Simulation summary

[r2SCAN+rVV10] orthorhombic CaMnO₃(001)/monoclinic ZrSe₃(001) interface: ideal work of separation = 0.42 J m-2, minimum atom–atom distance between film and substrate = 3.28 Å, dipole potential step across the interface = 0.29 eV
[r2SCAN+rVV10] Pnma NiSi(111) on R-3m KPrS2(10-14) (remark: this method failed a lab check: work of separation): ideal work of separation = 1.12 J m-2
[r2SCAN+rVV10] Au(111) on top of FeB-structured TiB(101) (remark: this method failed its lab check): ideal work of separation = 2.77 J m-2, contact angle = 0 °
[r2SCAN+rVV10] cubic CoSi₂(111)/hexagonal Ti₅Si₃(0001) interface: ideal work of separation = 3.48 J m-2, minimum atom–atom distance between film and substrate = 2.32 Å, contact potential difference Φ(CoSi₂) − Φ(Ti₅Si₃) = 2.32 eV